YPS4 [I4_1/acd], temperature: 600 K by DFT-r2SCAN => κ_lat 0.97 W/m·K, isotopically pure κph 0.97 W/m·K, κph with boundary scattering for 100 nm grains 0.80 W/m·K, thermal diffusivity due to phonons 0.56 mm²/s, CV per unit volume 1.73 MJ/(m³ K), heat-capacity-weighted anharmonic phonon linewidth as a percentage of frequency 6.8